Calculated properties

According to DFT (LDA), CrIBr2 [#5] ((001)-layered antiferromagnetic order) (remark: doubtful: it includes the strain energy of another functional's geometry) has a ΔE vs. ferromagnetic start of 3.31 meV per Cr atom.

According to DFT-HSE06, La3YLu2O9 [#156] (uniaxially strained by +1% along [0001]) has a mean atomic volume of 14.8 Å³ per atom.

According to WC, CrMnAl [#107] has a calculated VBM–CBM gap of 0.00 eV.

According to MACE-MPA-0 (machine-learned potential), Pb2SnTi3O9 [#65] has a minimum optical phonon frequency ω_min at the Γ point (imaginary modes negative) of -182.7 cm⁻¹.